Calculated properties

C$_{12}$H$_4$I$_4$O$_2$S$_4$ in P$\bar{1}$, (100) plane strained biaxially by -1%; HSE06; theoretical E$_{gap}$: 0.00 eV
AgRu$_2$Al$_3$In in Amm2, (001) plane strained biaxially by +3.6%; HSE06; theoretical E$_{gap}$: 0.00 eV
Pb5SSe4 in Immm; HSE06; theoretical E$_{gap}$: 0.79 eV
stannite Cu2CdSnS4 in I-42m; r2SCAN+D3(BJ); theoretical E$_{gap}$: 0.37 eV; vs expt.: band gap = 1.37 eV